Calculated properties

Task: estimate the r2SCAN result for tetragonal SnAuKCs (I-42m).
Answer: formation energy -0.3 eV/atom